First-principles data

HISS predicts that KLiS(100) surface (P4/nmm, no. 129) (slab thickness = 17.1 Å) has an ionisation energy of 5.0 eV.